| formula | space group | system | theory | remark | result |
|---|---|---|---|---|---|
| wurtzite aluminum nitride | P6₃mc | beryllium–hafnium complex (Be_Al–Hf_Al), charge -1, spin 1/2, about C1 symmetry, nucleus: Hf with 5 N at 2.00 to 2.74 Å, part of the defect and with the most spin | hybrid DFT (HSE06) | hardly checked against measurements for such a metal; the orbital term is left out, and may be large; the isotropic part lacks core polarization | isotropic ¹⁷⁷Hf hyperfine coupling a 90.5 MHz; axial ¹⁷⁷Hf hyperfine coupling b (A∥ = a + 2b) 19.4 MHz |
| hexagonal TiB₂ (titanium diboride) | P6/mmm | Auᵢ migration | DFT (r2SCAN) | - | Bader charge of Au (at the transition state) -0.85 e; magnetic moment of Au (at the transition state) 0 μB; relaxation volume (at the transition state) 28.8 Å³; shortest Au-B distance (at the transition state) 2.09 Å; shortest Au-Ti distance (at the transition state) 2.17 Å |
| alpha-gallium nitride | - | iron–tin complex (Fe_Ga–Sn_Ga), charge +1, spin 5/2, about Cs symmetry, nucleus: Ga with 4 N at 1.94 to 1.95 Å, 3.17 Å from the atom with the most spin, mean of 2 alike | DD-PBE0 on HSE06 geometries | the isotropic part lacks core polarization | isotropic ⁶⁹Ga hyperfine coupling a 6.26 MHz; axial ⁶⁹Ga hyperfine coupling b (A∥ = a + 2b) 1.03 MHz |
| a Si vacancy with added 2 H near the interface of pseudomorphic Si0.75Ge0.25 on Si(001) | - | 3.4 Å into the Si0.75Ge0.25 from interface 1 | hybrid DFT (HSE06) | one site in one model; this method missed its lab check | isotropic Si-29 hyperfine coupling of the atom with the most spin (charge state -1) -528.5 MHz |
| aqueous Si-Ge scission with OH⁻ as the etching species (SiH₂(GeH₃)-GeH₃ cluster for SiGe) | - | associative pathway, 6 additional explicit waters, etchant concentration 1 mol/L | LC-ωPBE-D3(BJ)/SMD//B3LYP-D4 | this method missed its lab check; ωB97M-V's barriers for Ge and SiGe are far above those from measured etch rates | Gibbs energy barrier at 25 °C (largest rise from the reactants or any minimum reached first) 69.9 kJ/mol; log10 of the Eyring rate per bond in s⁻¹ (25 °C, 1 mol/L of etchant) 0.6 |
| tetragonal RuO₂ (ruthenium dioxide) | P4₂/mnm | C at a vacancy trap on the Ru sublattice, vacancy creation plus C insertion beside 3 O, CH₄ dissociating to supply C and give off H₂, removed Ru at the pure element's chemical potential | DFT (r2SCAN) | not checked against measurements; run without spin, though r2SCAN would give the crystal moments | solution energy (without zero-point energy) 3.49 eV; solution energy (with zero-point energy) 3.01 eV |
| monoclinic gallium oxide | - | substitutional gold on the gallium site, charge -2, on the Ga site with 6 O at 1.94 to 2.07 Å, atom: Ga with 6 O at 1.87 to 2.06 Å, 3.1 Å from the defect | r²SCAN ΔSCF | such values missed their lab check, which had only other elements | core-level Ga 2p binding-energy shift (relative to the same site in the perfect crystal) -0.94 eV; core-level Ga 2p binding-energy shift (relative to the mean over Ga's sites in the perfect crystal) -0.98 eV; initial-state part of the Ga 2p shift (relative to the same site in the perfect crystal) -0.91 eV; final-state (screening) part of the Ga 2p shift (relative to the same site in the perfect crystal) -0.03 eV |
| CH₃CHCHC* → CH₂CHCHC* + H* on Al/Ru-terminated RuAl(110) | - | - | rev-vdW-DF2 | this method missed its lab check | activation barrier from the adsorbed reactant 0.54 eV |
| orthorhombic (Pca2_1) HfO₂(001) ferroelectric capacitor with Mo(110) electrodes at zero bias | - | 8 cation planes thick, bcc Mo strained to fit the film, abrupt single-domain model, polarization counted from cubic fluorite, with 1 O removed for each outermost cation at its top interface, polarized away from the top interface | RPBE on r²SCAN+rVV10 geometries | not checked against measurements; an energy is sensitive to the k-mesh; includes any change in the interface's reconstruction | energy change from the stoichiometric interface (relative to O2 at 0 K, uncorrected) 3.70 eV per O removed |
| hexagonal lanthanum oxide | - | substitutional zinc on the lanthanum site, charge +2, spin 3/2, about C3v symmetry, nucleus: La with 7 O at 2.32 to 2.78 Å, 5.33 Å from the atom with the most spin, mean of 3 alike | PBEsol on HSE06 geometries | a lower, rearranged state exists; the ground state is unsure | net spin on the atom (in its Voronoi cell) 0.002 electrons |
| baddeleyite (zirconia) | - | scandium–tantalum complex (Sc_Zr–Ta_Zr), charge -1, spin 1/2, about C1 symmetry, nucleus: Ta with 7 O at 2.02 to 2.24 Å, part of the defect and with the most spin | PBEsol on HSE06 geometries | transition-metal guests' couplings missed their lab check; much of the isotropic part may be the PAW potential's error; the PAW potential made test molecules' isotropic parts too large; the orbital term is left out, and may be large; the isotropic part lacks core polarization | isotropic ¹⁸¹Ta hyperfine coupling a -217 MHz |
| (Na, F) co-substituted perovskite CaTiO₃ (1 Na on Ca sites and 1 F on O sites per 8 formula units) | - | lowest-energy configuration found, zero stress, space group Pm, pseudocubic axes with a ≤ b ≤ c | DFT (PBEsol) | not checked against measurements | lattice constant a 3.796 Å; lattice constant b 3.810 Å; lattice constant c 3.819 Å; volume per formula unit 55.23 Å³ |
| ZnSe (F-43m) with Ga on 1.56% of the Zn sites (3.4×10²⁰ cm⁻³) | - | periodic array of neutral dopants, at the undoped r2SCAN lattice, no spin-orbit coupling | LAK on r²SCAN geometries | not checked against measurements; its carriers are neither clearly free nor bound | mean energy of the majority-spin Ga s level in the conduction band (above the valence band edge) 2.62 eV; bottom of the majority-spin Ga s level in the conduction band (above the valence band edge) 2.51 eV; top of the majority-spin Ga s level in the conduction band (above the valence band edge) 2.69 eV; filling of the majority-spin Ga s level in the conduction band 84 %; share on Ga of the majority-spin Ga s level in the conduction band 33 % |
| reaction Al(hfac)(CH3)2* → Al(CH3)2* + hfac* on Al/Cu-terminated θ-CuAl2(101) | - | hfac: hexafluoroacetylacetonate | harmonic transition-state theory on r²SCAN+rVV10//rev-vdW-DF2 | the same calculation in rev-vdW-DF2 missed its lab check on barriers; the surface itself rearranges; no saddle, and the path may rise further | log10 of the backward rate constant in s⁻¹ (300 °C, per site at unit coverages) 11.0 |
| F/Rh(100) with 7.0 F atoms nm⁻² adsorbed on the originally clean surface | - | 1.15 nm² supercell | r²SCAN+rVV10 | from a provisional projection; its electronic state is in doubt | mean F-Rh ICOHP (added F bonded to 2 Rh) -2.26 eV; mean F-Rh bond order ICOBI (added F bonded to 2 Rh) 0.26 |
| the gas-phase protolysis GeH4 + PH3 → GeH3PH2 + H2 | - | - | CCSD(T)//ωB97X-D3(BJ) | - | reaction enthalpy at 298 K -6.9 kJ/mol |